At the r2SCAN meta-GGA level, an O atom (bonded to 1 In, 1 Ga and 1 Zn; 3.28 Å from the defect) at interstitial H (charge -1; as H on metal; nearest metals In at 1.8 Å, Ga at 1.9 Å, Ga at 2.5 Å, Ga at 2.8 Å and In at 3.8 Å) in a-InGaZnO4 cooled at a rate of 3 × 10¹² K/s (remark: such values missed their lab check; a learned potential made the glass; usually not the lowest form at this charge; includes a lasting rearrangement of the glass) shows a quadrupole coupling C_Q of ¹⁷O of 4.75 MHz and a field-gradient asymmetry η of 0.46.